First-principles data

With DFT-r2SCAN, we obtain for IrFe<sub>7</sub> (space group P4/mmm) a mean Bader charge (Fe) of 0.18 e and a mean Bader charge (Ir) of -1.24 e.